Calculated properties

When OsSc2Mg3 (space group No. 123) is calculated with r²SCAN, the lowest optical-branch frequency at the BZ center (negative for an imaginary mode) is 93.13 1/cm.
We ran PET-MAD-S 1.6 (machine-learned potential) on Al2Cu2Rh (space group No. 156) and found that its elastic constant C44 is 52.33 GPa, its VRH Poisson's ratio is 0.326, its longitudinal wave speed cL in a polycrystal is 5.547 km s⁻¹, its polycrystalline shear wave velocity is 2.818 km s⁻¹ and its θD from the mean sound velocity is 387.5 K.
We ran r²SCAN+D3(BJ) on Sb4Se3 (space group No. 62) (at 2 GPa) and found that its unit cell dimension a is 9.247 angstrom, its b is 8.271 angstrom, its unit cell dimension c is 10.64 angstrom, its mass per unit volume is 5.910 g/cm³, its mean distance to the closest neighbouring atom is 2.590 angstrom and its shortest center-to-vertex distance in the Sb coordination polyhedron is 2.564 angstrom.
We ran ωB97X on BAl2P2As (space group No. 156) and found that its calculated minimum direct band gap is 6.099 eV.
We ran r²SCAN+D3(BJ) on MgCdZn3Se5 (space group R3m) and found that its average volume per atom is 24.2 Å³/atom.
We ran SevenNet-0 (machine-learned potential) on W3Ta (space group Pmm2) and found that its average volume per atom is 16.8 Å³/atom.
When MgSr2S3 (space group No. 164) is calculated with PET-OMat-S (machine-learned potential), the formation energy from the elements is -1.85 eV atom⁻¹.
When CuAgSi (space group No. 216) is calculated with r²SCAN, the average volume per atom is 16.0 Å³/atom.